Relaxed structures from a DFT study of a free-standing (10-10) film of 6 cation layers cut from wurtzite (P63mc) ZnO; 2×1 cell, bare, doped with 1 Ca for Zn per 34 Å² cell

They can include metastable forms, forms that only their symmetry keeps from distorting, and reference structures, such as a clean host or a free molecule. Many lattices were held, and may come from another functional. Learned potentials proposed many of the starting structures, and made any amorphous part.

A film (1 Ca, 24 O and 23 Zn atoms), relaxed in r2SCAN+rVV10:
48
Lattice="6.4613 0 0 0 5.2 0 0 0 29.3" pbc="T T F"
O 3.224 1.974 7.024
O 6.454 1.974 7.021
Zn 3.224 0.161 7.362
Zn 6.454 0.162 7.36
Zn 1.607 2.575 7.843
Zn 4.84 2.575 7.843
O 1.608 4.542 7.979
O 4.84 4.542 7.98
O 1.608 1.945 9.794
O 4.841 1.945 9.795
Zn 1.608 5.185 9.89
Zn 4.841 5.185 9.89
Zn 3.225 2.556 10.713
Zn 6.455 2.555 10.719
O 3.224 4.536 10.771
O 6.455 4.536 10.775
O 3.225 1.945 12.595
O 6.456 1.946 12.602
Zn 3.225 5.174 12.639
Zn 6.455 5.175 12.644
Zn 1.613 2.572 13.525
Zn 4.837 2.571 13.525
O 1.611 4.546 13.563
O 4.839 4.546 13.563
O 1.621 1.947 15.393
O 4.836 1.947 15.393
Zn 1.619 5.173 15.432
Zn 4.838 5.173 15.432
Zn 3.229 2.577 16.334
Zn 6.459 2.574 16.298
O 6.459 4.545 16.353
O 3.229 4.551 16.375
O 0.002 1.928 18.158
O 3.233 1.948 18.199
Zn 0.001 5.152 18.231
Zn 3.232 5.17 18.257
Zn 1.589 2.576 19.081
Zn 4.877 2.576 19.081
O 1.611 4.545 19.178
O 4.853 4.545 19.178
O 1.623 1.945 20.959
O 4.845 1.945 20.959
Zn 1.596 5.164 21.099
Zn 4.871 5.164 21.099
Zn 3.234 2.783 21.453
O 3.234 4.564 21.964
O 0.003 4.732 22.101
Ca 0.003 2.539 22.279

A film (1 Ca, 24 O and 23 Zn atoms), relaxed in r2SCAN+rVV10:
48
Lattice="6.4613 0 0 0 5.2 0 0 0 29.3" pbc="T T F"
O 0.006 1.974 7.039
O 3.237 1.978 7.022
Zn 3.238 0.163 7.348
Zn 0.007 0.158 7.362
Zn 1.626 2.575 7.854
Zn 4.849 2.575 7.854
O 1.626 4.543 7.973
O 4.849 4.542 7.974
O 1.629 1.941 9.805
O 4.845 1.941 9.805
Zn 1.633 5.18 9.885
Zn 4.841 5.18 9.885
Zn 0.007 2.546 10.716
Zn 3.237 2.544 10.747
O 0.006 4.526 10.742
O 3.237 4.527 10.784
O 0.008 1.938 12.603
O 3.239 1.932 12.633
Zn 0.009 5.168 12.599
Zn 3.239 5.156 12.659
O 1.601 4.531 13.543
O 4.878 4.531 13.543
Zn 1.615 2.556 13.553
Zn 4.863 2.556 13.553
O 1.605 1.938 15.433
O 4.877 1.937 15.432
Zn 1.585 5.16 15.404
Zn 4.899 5.16 15.404
O 3.242 4.533 16.201
Zn 3.241 2.58 16.319
Zn 0.01 2.567 16.399
O 0.011 4.551 16.449
O 0.011 1.914 18.264
O 3.242 2.202 18.272
Ca 3.241 5.135 18.322
Zn 0.011 5.133 18.363
Zn 1.573 2.585 19.244
Zn 4.91 2.585 19.244
O 1.49 4.516 19.442
O 4.992 4.516 19.441
O 1.613 1.917 21.142
O 4.876 1.917 21.141
Zn 1.583 5.15 21.364
Zn 4.906 5.15 21.363
Zn 3.245 2.734 21.742
Zn 0.014 2.764 21.804
O 3.244 4.546 22.091
O 0.013 4.546 22.278

A film (1 Ca, 24 O and 23 Zn atoms), relaxed in r2SCAN+rVV10:
48
Lattice="6.4613 0 0 0 5.2 0 0 0 29.1" pbc="T T F"
O 3.236 1.988 6.987
O 6.448 1.988 6.987
Zn 3.239 0.17 7.296
Zn 6.447 0.171 7.296
Zn 1.611 2.584 7.793
Zn 4.842 2.584 7.833
O 1.612 4.554 7.883
O 4.843 4.553 7.941
O 1.612 1.963 9.747
Zn 1.612 0.003 9.783
O 4.843 1.957 9.786
Zn 4.843 5.192 9.857
Zn 0.008 2.569 10.692
Zn 3.216 2.569 10.692
O 0.023 4.548 10.693
O 3.201 4.548 10.694
O 0.024 1.961 12.585
O 3.202 1.961 12.585
Zn 0.046 5.187 12.553
Zn 3.18 5.187 12.553
O 4.844 4.549 13.322
Zn 4.844 2.597 13.466
Zn 1.613 2.586 13.567
O 1.613 4.575 13.604
O 1.616 1.951 15.435
O 4.846 2.23 15.421
Ca 4.846 5.162 15.43
Zn 1.616 5.175 15.506
Zn 0.042 2.595 16.442
Zn 3.189 2.595 16.442
O 0.125 4.542 16.57
O 3.106 4.542 16.57
O 0.007 1.935 18.303
O 3.229 1.935 18.303
Zn 0.035 5.151 18.424
Zn 3.2 5.151 18.424
Zn 1.618 2.585 19.214
Zn 4.849 2.588 19.188
O 4.848 4.55 19.308
O 1.618 4.537 19.39
O 1.62 1.944 21.13
O 4.851 1.947 21.101
Zn 1.62 5.181 21.327
Zn 4.85 5.18 21.263
Zn 0.001 2.769 21.74
Zn 3.24 2.769 21.74
O 3.249 4.575 22.113
O 6.452 4.575 22.113
